Computed values

DFT (PBE) run on Na4ZrCO6 in C2, No. 5 finished: shortest distance between two atoms = 1.290 Å